Calculations on Ag2Sr2Ge in #12 with r²SCAN yield a field gradient Vzz (Ge) of 5.51 ×10²¹ V/m², a field gradient's asymmetry (Ge) of 0.99, a quadrupole coupling size (Ge) of 26.1 MHz and a highest NQR line (Ge) of 3.99 MHz.

Calculations on Zn5Ni6Mg in #71 with r²SCAN yield a field gradient Vzz (Mg) of -0.32 ×10²¹ V/m², a field gradient's asymmetry (Mg) of 0.18, a quadrupole coupling size (Mg) of 1.54 MHz and a highest NQR line (Mg) of 0.458 MHz.